Formula, Space group, Method, Result
LuAcS₃, "Cmcm, No. 63", r2SCAN shifted to the HSE06 gap, "a-axis refractive index at 589 nm 2.63; n (E ∥ b, λ = 589 nm) 2.57; refractive index nc at 589 nm 2.57"
C₁₂H₁₀Hg, "P2₁/c, No. 14", r2SCAN+rVV10 shifted to the HSE06 gap, "n (E ∥ b, λ = 589 nm) 1.85; n (λ = 589 nm, E at 23° to c) 1.88; refractive index n at 47° from [100] (λ = 589 nm) 2.11"
C16H15FN4O, P-1, r2SCAN+rVV10 shifted to the HSE06 gap, "n (λ = 589 nm, E at 42° to c) 1.61; refractive index n at 8° from [100] (λ = 589 nm) 1.97; principal refractive index at 589 nm (37° from b) 2.11"
Li₂AgRuF₈, "Cmmm, No. 65", r2SCAN shifted to the HSE06 gap, "a-axis refractive index at 589 nm 1.65; n (E ∥ b, λ = 589 nm) 4.22; refractive index nc at 589 nm 0.09"
Rb₄PbP₂Se₈, "Ibam, No. 72", r2SCAN+rVV10 shifted to the HSE06 gap, "a-axis refractive index at 589 nm 2.43; n (E ∥ b, λ = 589 nm) 2.60; refractive index nc at 589 nm 2.49"
KBC4O8, Cmcm, r2SCAN shifted to the HSE06 gap, "a-axis refractive index at 589 nm 1.47; n (E ∥ b, λ = 589 nm) 1.72; refractive index nc at 589 nm 1.45"
TlIrCl₆, "R3̄m, No. 166", r2SCAN+rVV10 shifted to the HSE06 gap, ordinary refractive index at 589 nm 2.03; refractive index nc at 589 nm 3.95
CsCeSnSe₃, "P2₁/m, No. 11", r2SCAN+rVV10 shifted to the HSE06 gap, "n (λ = 589 nm, E at 9° to c) 2.32; refractive index n for 589 nm light polarised nearly normal to the b–c plane 2.56; n (E ∥ b, λ = 589 nm) 2.85"
RbTmO₂, "R3̄m, No. 166", r2SCAN shifted to the HSE06 gap, ordinary refractive index at 589 nm 1.86; refractive index nc at 589 nm 1.81
TbBS3, Pna21, r2SCAN shifted to the HSE06 gap, "a-axis refractive index at 589 nm 2.56; n (E ∥ b, λ = 589 nm) 2.64; refractive index nc at 589 nm 2.64"
CuClF, "Pmmn, No. 59", r2SCAN+rVV10 shifted to the HSE06 gap, "a-axis refractive index at 589 nm 2.18; n (E ∥ b, λ = 589 nm) 1.62; refractive index nc at 589 nm 1.88"
Rb₂PtSb₂, "Cmcm, No. 63", r2SCAN+rVV10 shifted to the HSE06 gap, "a-axis refractive index at 589 nm 2.79; n (E ∥ b, λ = 589 nm) 3.68; refractive index nc at 589 nm 4.05"